Calculated properties

* platinum dialuminide (PtAl2) (Fm-3m), Sn diffusion by exchange with a vacancy, substituting for Al, as a complex with a vacant Al site: DFT-r2SCAN Bader charge of Sn (in the lowest state) 0.58 e, magnetic moment of Sn (in the lowest state) 0 μB, relaxation volume (in the lowest state) 2.6 Å³, shortest Sn-Pt distance (in the lowest state) 2.63 Å, shortest Sn-Al distance (in the lowest state) 2.98 Å